{"formula": "CaGe2P2", "sg": "R-3m", "xc": "rev-vdW-DF2", "formation enthalpy [eV/atom]": -0.49}
{"formula": "TaCoIrNi", "sg": "Pmmm", "xc": "r2SCAN", "cell volume per atom [Å^3/atom]": 13.0}
{"formula": "VMnCo₄Ga₂", "sg": "#166", "case": "R-3m-ordered, unlike-pair fraction 50%", "xc": "PBEsol", "cell volume per atom [Å^3/atom]": 11.4}
{"formula": "La₂CoGa₁₀", "sg": "#139", "xc": "MACE-MPA-0 (machine-learned potential)", "isotropic shear modulus μ (Hill approximation) [GPa]": 18.43, "Young's modulus E in the Hill approximation [GPa]": 50.78, "elastic constant C11 [GPa]": 112.8, "elastic constant C12 [GPa]": 39.92, "elastic constant C13 [GPa]": 48.54, "elastic constant C33 [GPa]": 123.3}
{"formula": "NbPt", "sg": "#221", "xc": "r2SCAN", "electronic density of states near the Fermi level (within about 0.2 eV) [states/eV per atom]": 1.455, "average electron speed at the Fermi level [10⁵ m/s]": 4.559}
{"formula": "LiGe2", "sg": "R-3m", "xc": "PET-OMat-S (machine-learned potential)", "compression modulus [GPa]": 29}
{"formula": "Nb₂VSiGe₅", "sg": "#5", "xc": "PBEsol", "formation enthalpy [eV/atom]": -0.40}
{"formula": "LaNiO₂", "sg": "#123", "xc": "HSE06", "cell volume per atom [Å^3/atom]": 13.2}
{"formula": "V₂GaB", "sg": "#194", "xc": "r2SCAN", "elastic constant C33 [GPa]": 295.0, "elastic constant C44 [GPa]": 144.9, "Poisson's ratio (Hill)": 0.230, "longitudinal sound speed in the polycrystalline material [km/s]": 7.200, "transverse sound velocity v_t of the polycrystalline aggregate [km/s]": 4.264, "θ_D^el [K]": 608.5}
{"formula": "Mg₂CuInSe₄", "sg": "#1", "case": "P1-ordered, unlike-pair fraction 54%", "xc": "r2SCAN", "cell volume per atom [Å^3/atom]": 25.4}
{"formula": "GaAl₂Sb₃", "sg": "#156", "case": "P3m1-ordered, unlike-pair fraction 33%", "xc": "r2SCAN+D4", "cell volume per atom [Å^3/atom]": 29.0}
{"formula": "C16H4F6P2Se2", "sg": "P-1", "xc": "vdW-DF", "CBM effective mass [m_0]": 4.77}